rhombohedral KGeF3 (R3c) / PBEsol / volumetric mass density 3.01 g/cm3
Cs3AgAuI5 (Cc) / r2SCAN / volumetric mass density 4.89 g/cm3 / ΔE vs. competing phases 51 meV atom⁻¹ / cohesive energy Ec 2.59 eV atom⁻¹
orthorhombic RbP (P212121) / r2SCAN / volumetric mass density 3.09 g/cm3 / ΔE vs. competing phases 5 meV atom⁻¹ / cohesive energy Ec 2.59 eV atom⁻¹
tetragonal Na3Li4Cu18 (P4/mmm) / r2SCAN / volumetric mass density 5.42 g/cm3 / ΔE vs. competing phases 43 meV atom⁻¹ / density of states at the Fermi level 0.32 per eV per atom
rhombohedral Na2Li2MgP2 (R-3m) / r2SCAN+rVV10 / volumetric mass density 1.97 g/cm3 / cohesive energy Ec 2.69 eV atom⁻¹
cubic LuMgRh2 (Fm-3m) / r2SCAN+rVV10 / volumetric mass density 10.20 g/cm3 / ΔE vs. competing phases -3 meV atom⁻¹ / cohesive energy Ec 5.29 eV atom⁻¹ / density of states at the Fermi level 0.43 per eV per atom
Zn2SnSe4 (I-4) / r2SCAN+rVV10 / volumetric mass density 5.35 g/cm3 / ΔE vs. competing phases 27 meV atom⁻¹ / cohesive energy Ec 3.16 eV atom⁻¹
Mg2Pd4Si (P4/mmm) / r2SCAN / volumetric mass density 7.66 g/cm3 / ΔE vs. competing phases 81 meV atom⁻¹ / cohesive energy Ec 4.13 eV atom⁻¹ / density of states at the Fermi level 0.22 per eV per atom
SnS2 (Ibam) / r2SCAN+rVV10 / volumetric mass density 3.49 g/cm3 / ΔE vs. competing phases 157 meV atom⁻¹ / cohesive energy Ec 3.57 eV atom⁻¹; vs measured: SnS2 (P-3m1): cohesive energy = 3.49 eV per atom (heats of formation); SnS2 (hexagonal, P-3m1): density = 4.51 g/cm³
trigonal Sc2NF2 (P-3m1) / r2SCAN+rVV10 / volumetric mass density 3.94 g/cm3 / ΔE vs. competing phases 6 meV atom⁻¹ / cohesive energy Ec 6.19 eV atom⁻¹ / density of states at the Fermi level 0.24 per eV per atom
rhombohedral Rb2Sr(TeO3)2 (R-3m) / r2SCAN / volumetric mass density 4.46 g/cm3 / ΔE vs. competing phases 22 meV atom⁻¹ / cohesive energy Ec 4.08 eV atom⁻¹
cubic Si(CN2)2 (Pn-3m) / r2SCAN+rVV10 / volumetric mass density 1.23 g/cm3 / ΔE vs. competing phases 259 meV atom⁻¹ / cohesive energy Ec 5.84 eV atom⁻¹